{"compound": "Ga2S2Te", "space_group": "I41md", "system": "ε_[100] = -0.5%, uniaxial", "method": "DSH", "theoretical E_g^dir [eV]": 3.592}
{"compound": "CuAuSn", "space_group": "I4/mmm", "system": "+3.6% uniaxial strain along [100]", "method": "r2SCAN", "DOS near E_F (about ±0.2 eV) [states/eV per atom]": 0.295, "strain-induced change in total energy [meV/atom]": 5.468, "axial stress under uniaxial loading (tensile positive) [GPa]": 2.902}
{"compound": "RhIrMo6", "space_group": "Pm-3", "method": "PBEsol", "DOS near E_F (about ±0.2 eV) [states/eV per atom]": 1.223}
{"compound": "AuLi3I4", "space_group": "Amm2", "method": "rev-vdW-DF2", "remark": "doubtful: it includes the strain energy of another functional's geometry", "formation energy from the elements [eV atom⁻¹]": -1.11}
{"compound": "MoNb3C4", "space_group": "R-3m", "method": "r2SCAN", "formation energy from the elements [eV atom⁻¹]": -0.50}
{"compound": "Ti4Se6TeS", "space_group": "P1", "system": "on the lattice of Mo4Se6TeS", "method": "HISS+SOC", "DOS near E_F (about ±0.4 eV) [states/eV per atom]": 0.152}
{"compound": "O3-sodium cobalt oxide", "space_group": "R-3m", "method": "PBEsol", "remark": "doubtful", "ε_s": 11.0}
{"compound": "C12H30I4N2", "space_group": "C2/m", "system": "at 1.5 GPa", "method": "HISS+SOC", "electron effective mass [m_e]": 2.17}
{"compound": "W4Ru5Ag", "space_group": "C2/m", "method": "PBEsol", "Debye temperature Θ_D from the average sound velocity [K]": 413.4}
{"compound": "RuCoCaGe2", "space_group": "C2", "method": "vdW-DF3-opt2", "remark": "doubtful: the average over energy may be far from the value at the Fermi level itself, and can even change the other way", "DOS near E_F (about ±0.4 eV) [states/eV per atom]": 0.575}
{"compound": "CrTi4N4", "space_group": "I4/m", "system": "+3.6% (001) biaxial strain, out-of-plane dimension fixed", "method": "PBEsol+DMFT", "largest paramagnetic-state d-shell local moment at long times [μ_B]": 2.561, "max. instantaneous d moment [μ_B]": 3.048}
{"compound": "GdAsSO2", "space_group": "Cm", "method": "HSE06", "magnetic moment [μ_B/atom]": 1.40}